Compound & Space group & Case & Theory & Remark & Result \\
\hline
theta-Al$_{2}$O$_{3}$ & - & defect pair of Mg on the Al site and an Al vacancy, charge -1, spin 3/2, on the Al site with 4 O at a mean 1.77 Å and the Al site with 6 O at a mean 1.93 Å, about Cs symmetry, nucleus: O with 3 Al at 1.93 to 1.97 Å, 8.94 Å from the atom with the most spin & DD-PBE0 on HSE06 geometries & the ground state is unsure & isotropic part of the ¹⁷O hyperfine tensor -21.9 MHz; ¹⁷O dipolar hyperfine coupling T (A∥ = a$_{iso}$ + 2T) -43.5 MHz; eQV_zz/h at the ¹⁷O nucleus -14.9 MHz; atomic spin population (Voronoi partitioning) 0.859 electrons \\
rutile TiO$_{2}$ & P4$_{2}$/mnm & defect pair of Ga on the Ti site and an O vacancy, charge 0, spin 1/2, about C1 symmetry, nucleus: O with 3 Ti at 1.84 to 2.02 Å, 2.02 Å from the atom with the most spin & HSE06 hybrid DFT & the defect's images may have set the spin's place & isotropic part of the ¹⁷O hyperfine tensor 6.48 MHz; ¹⁷O dipolar hyperfine coupling T (A∥ = a$_{iso}$ + 2T) -3.01 MHz; eQV_zz/h at the ¹⁷O nucleus -1.29 MHz; quadrupole asymmetry parameter 0.84; atomic spin population (Voronoi partitioning) 0.015 electrons; local s-channel spin population (PAW-sphere projection) -0.001 electrons \\